* non-crystalline InGaZnO4 carrying 6.9 OH per nm² of surface, surface Ga atom (bonded to 4 O; 4.7 Å below the adsorbate-free surface's top heavy atom) beside the adsorbed product of the step O-Sn(OMe)3* + H2O → O-Sn(OH)(OMe)2* + MeOH (earlier: Sn(OMe)4 monomer binds at O-H and loses OMe as MeOH), surface coverage 0.86 nm⁻²: PBEsol ΔSCF on r²SCAN+rVV10 geometries (remark: its lab check passed, but had no case like this; one small patch, and a learned potential made the glass; the surface is metastable, as it has a lower form; the product may have lower forms) binding energy offset of the gallium 2p3/2 photoemission peak from the substrate's own peak -0.03 eV
* dissociation of adsorbed N2O into adsorbed N2 and O on Mo(110) with 2.3 preadsorbed Cp ligands per nm², supercell area of 1.75 nm²: RPBE//rev-vdW-DF2 (remark: an adsorbed state may be short-lived; it may split as it lands) activation barrier relative to the adsorbed reactant 0.04 eV
* a-In–Ga–Zn–O with cation ratio In:Ga:Zn = 1:3:6, Zn atom (bonded to 5 O at 1.90 to 2.32 Å), quenched structure 7, no defects: HSE06 on r²SCAN geometries (remark: such values missed their lab check; a learned potential made the glass; the sign means little, as η is near 1) ⁶⁷Zn quadrupolar coupling constant C_Q -14.1 MHz
* non-crystalline In-Ga oxide of metal composition In:Ga = 2:1, In atom (bonded to 6 O; 2.78 Å from the defect) at interstitial H (charge +1; as a hydroxyl; nearest metals Ga at 2.4 Å, Ga at 2.4 Å, Ga at 2.4 Å, In at 2.8 Å and In at 2.9 Å): r²SCAN (remark: not checked against measurements; a learned potential made the glass; without the cell's charged background, about 0.2 eV higher per unit of positive charge; with the core hole its sign may differ) initial-state In 1s core-level binding energy shift relative to the In average in the defect-free film 0.34 eV, initial-state In 1s core-level binding energy shift relative to the same atom in the defect-free structure 0.28 eV
* reaction H2O2* → 2 OH* on Ir(111) precovered with 2.5 Me-amd per nm², 1.61 nm² cell, Me-amd: N,N'-dimethylacetamidinate: harmonic transition-state theory on r²SCAN+rVV10//rev-vdW-DF2 (remark: the same calculation in rev-vdW-DF2 missed its lab check on clean surfaces' barriers) log10 of the rate constant of the forward reaction in s⁻¹ at 200 °C 10.8, log10 of the rate constant of the forward reaction in s⁻¹ at 300 °C 11.0, log10 of the rate constant of the forward reaction in s⁻¹ at 400 °C 11.1, log10 kb (s⁻¹ per site, unit coverages) at 300 °C -10.2
* elementary step *SiH2I2 → *SiH2I + *I on Si-terminated C54-TiSi2(111) in the presence of 3.7 preadsorbed N(CH3)2 per nm², supercell area of 1.36 nm²: r²SCAN+rVV10//rev-vdW-DF2 (remark: the same calculation in rev-vdW-DF2 missed its lab check on clean surfaces' barriers; the layer rearranges into a higher form than its reference, and a lower one may exist; any barrier to entering the layer is left out) saddle-point energy with respect to the gaseous reactant 0.26 eV
* o-phase Hf0.5Zr0.5O2 MIM stack (TiN(111) electrodes, O excess of 5.6 atoms nm⁻²), Ti atom (bonded to 3 N at 2.03 to 2.08 Å, 1 O at 2.37 Å and 1 Si at 2.54 Å; bonded to the added Si; in the electrode's outer plane that the polarization points towards) at Si on Hf's site (2.0 Å into the orthorhombic Hf0.5Zr0.5O2 from the electrode's outer plane that the polarization points towards) in a stack: r²SCAN ΔSCF (remark: atoms' shifts narrowly missed their lab check; one small model of the interface; the oxide has a head-to-head domain wall; includes a wider rearrangement of the stack; atoms move off their sites) ΔEB(Ti 2p) relative to the same atom in the defect-free system -0.49 eV
* Ru at the Σ9 (114)[1-10] symmetric tilt grain boundary in bcc W, substituting for W, 1.17 solute atoms per nm²: LAK + Landauer transport (remark: the same calculation in r2SCAN missed its lab check on pure metals' clean boundaries; may not be converged) increase in resistance-area product over the clean boundary 0.030 fΩ m², RA 1.57 fΩ m², mean electron reflectivity 54.6 %, ballistic Landauer conductance per unit area 0.3474 ×10¹⁵ S/m²
* TiN(111) with a complete NH monolayer at the would-be N positions, C atom (in C4H10AlO; bonded to H, O and 2 C) of the adsorbed product of the step N-H* + AlMe2(OiPr) → N-AlMe(OiPr)* + CH4, surface coverage 1.08 nm⁻²: r²SCAN on r²SCAN+rVV10 geometries (remark: an idealized termination; the product may have lower forms; the hole is probably overscreened in this small cell) Q_Bader of C (final state, incl. core-hole charge) -0.49 e, screening electrons gained by the adsorbate with the core hole (Bader count, which overstates charge transfer) 0.42
* IrO2 (#136), V_Ir–Ar complex, argon with 6 O in its first coordination shell: r²SCAN (remark: not checked against measurements) interstitial Ar–vacancy binding energy without zero-point correction (positive = attractive) 4.51 eV, E_bind(Ar_i–vacancy) incl. ZPE (attraction positive) 4.53 eV
* vdW bilayer of Al2Se3 with α-In2Se3-type layers stacked AcBbA BcCaB and their four-coordinate sides in contact, stacking listed bottom to top, anions in uppercase: DFT-LDA (remark: not checked against measurements) calculated Eg 1.38 eV
* aminated monoclinic HfO2(001), with 3.8 bridging NH2 and 3.8 bridging OH per nm², surface Hf atom (bonded to 5 O and N, and to F of the adsorbate; 1.1 Å below the adsorbate-free surface's top heavy atom; Hf-O 2.02 to 2.31 Å, Hf-N 2.23 Å, Hf-adsorbate F 2.01 Å) beside reacted ClF3 (split into ClF (with no bond to the surface) and 2 × F (on Hf)), coverage 0.95 per nm²: PBEsol ΔSCF on r²SCAN+rVV10 geometries (remark: its lab check passed, but had no case like this; the surface is metastable, as it has a lower form; other products may be lower; less sure for a transition metal in a compound) binding energy offset of the hafnium 4f7/2 photoemission peak from the substrate's own peak -0.11 eV
* first intermediate in the aqueous cleavage of the Si-H bond of SiH2(NH2)-H (a cluster model of hydrogen-rich nitride or polysilazane) by HF, 3 further explicit waters, etchant at 1 mol/L, associative path; at this point: adduct: B3LYP-D4/C-PCM length of the Si–H bond to the leaving group 1.482 Å, new Si–F bond length 1.766 Å, angle of the new bond relative to the bond to the leaving group 93 degrees
* non-crystalline Ga-Zn oxide of metal composition Ga:Zn = 1:1, O atom (bonded to 2 Ga and 1 Zn; 3.22 Å from the defect) at an O vacancy holding one H (charge +1; as H on metal; the missing O was bonded to 1 Ga and 2 Zn; nearest metals Zn at 2.0 Å, Ga at 2.1 Å, Zn at 2.3 Å, Ga at 2.9 Å and Ga at 3.2 Å): HSE06 on r²SCAN geometries (remark: such values missed their lab check; a learned potential made the glass) C_Q (e²qQ/h) of ¹⁷O -5.81 MHz
* Zr-doped layered hexagonal ZnO with charge-compensating cation vacancies (Zr on 2.08%, vacancies on 2.08% of cation sites), layers held flat, fully relaxed, single Zn46ZrO48 SQS: GGA-PBEsol (remark: not checked against measurements) a lattice parameter 3.417 Å, c-axis length 4.491 Å
* Ag(111) + 10.4 F/nm² (adsorbed on the bare surface), 0.86 nm² supercell: r²SCAN+rVV10 (remark: a rebuilt layer, which a real surface needn't reach) mean Bader charge per added fluorine atom bonded to 3 Ag -0.70 e, mean F-Ag bond length for added fluorine bonded to 3 Ag 2.302 Å
* 2H-MoS2 (P63/mmc), Ta on Mo's site next to interstitial H, 2H polytype, at the measured lattice, charge 0, atom: Ta with 1 H at 1.92 Å and 6 S at 2.42 to 2.47 Å, part of the defect: r²SCAN ΔSCF (remark: such values missed their lab check, which had only other elements; the frozen core may make Ta's shifts 10 to 20% too large) Ta 4f core-level binding energy shift relative to substitutional Ta on the Mo site in charge state -1 0.70 eV, Ta 4f BE shift due to initial-state effects, relative to the Ta-on-Mo defect at q = -1 0.66 eV, Ta 4f XPS shift due to final-state effects (referenced to tantalum substituting for molybdenum in the -1 charge state) 0.04 eV
* GaAs (F-43m), B on Ga's site at the Ga core of the 30° Shockley partial, Burgers vector 1/6⟨112⟩, line along ⟨110⟩, glide plane (111), core structure: glide set, with its core atoms paired along the line, one defect per 16.0 Å of line: dielectric-dependent r²SCAN hybrid on r²SCAN geometries (remark: the same calculation in r2SCAN missed its lab check in Si) dislocation binding energy of the defect with charge 0, positive if attractive 0.38 eV
* Si (#227), Bi_Si at a 60-degree perfect dislocation, Burgers vector 1/2⟨110⟩, line along ⟨110⟩, glide plane (111), core structure: glide set, with a 5/7 ring and its core atoms paired along the line, one defect per 15.4 Å of line: HSE06 on r²SCAN geometries (remark: the same calculation in r2SCAN missed its lab check) dislocation binding energy of the defect with charge +1, positive if attractive 0.76 eV
* alpha-Al2O3, (V_O–F_O) defect complex, μ_tot(q = +1) = 0 μB, μ_tot(q = 0) = 1 μB, q = +1 in a metastable atomic configuration: HISS (remark: this method missed its lab check) (+1/0) CTL above the VBM 7.42 eV, (+1/0) CTL below the CBM 2.02 eV
* Sb2Te3, lattice Sb atom given an initial recoil energy, tetradymite structure, primary knock-on atom coordinated by 6 Te, 140-atom simulation cell at 0 K with the r2SCAN+rVV10 lattice, Miller-Bravais recoil direction [-0.49 -0.51 1 -0.26], 24° from the nearest bond direction, straight-line path passing 1.3 Å from the Te atom 2.9 Å ahead, single 13.1 eV recoil event: r²SCAN molecular dynamics PKA kinetic energy at t = 7.67 fs 12.86 eV, PKA kinetic energy at t = 10.16 fs 12.67 eV, PKA kinetic energy at t = 15.21 fs 12.02 eV, PKA kinetic energy at t = 23.13 fs 9.95 eV, PKA kinetic energy at t = 35.79 fs 4.97 eV, PKA kinetic energy at t = 52.66 fs 2.64 eV
* reaction Ru(C2H5)Cp(CO)2* → Ru(C2H5)(CO)2* + (Cp)* on Ru(0001) precovered with 1.9 (Cp) per nm², supercell area of 1.59 nm²: harmonic transition-state theory on RPBE//rev-vdW-DF2 (remark: DFT didn't follow the whole path; may be too fast, as any rise to the separated fragments isn't counted; the reactant is unbound in this method, so this means little) log10 of the rate constant of the forward reaction in s⁻¹ at 200 °C 0.3, log10 of the rate constant of the forward reaction in s⁻¹ at 300 °C 2.5, log10 of the rate constant of the forward reaction in s⁻¹ at 400 °C 4.1
* zinc blende AlN with Li on 2.08% of the cation sites and Hf on 4.17% of the cation sites, stress-free, one quasi-random Al45Hf2LiN48 cell: DFT-LDA (remark: not checked against measurements) a lattice parameter 4.369 Å
* α-cristobalite SiO2(101) with 4.9 single Si-OH groups per nm², reaction O-Ni(iPr-amd)* + N2H4 → O-Ni(NHNH2)* + HiPr-amd (co-reactant's ligand exchange; following O-H* + Ni(iPr-amd)2 → O-Ni(iPr-amd)* + HiPr-amd; the grafted Ni is bonded to one O and one OH of the surface; iPr-amd = N,N'-diisopropylacetamidinato), 1.63 nm² supercell: transition-state theory on ωB97M-V//r²SCAN+rVV10 (remark: r2SCAN+rVV10 missed its lab check on barriers; a higher saddle may lie on the way; a spin crossing wasn't calculated; the products lie above the transition state; the reference surface isn't in its lowest form; the reference surface relaxed to a lower form; the surface rearranged as it relaxed) log10 of the rate constant in s⁻¹ from the adsorbed state at 400 °C 5.3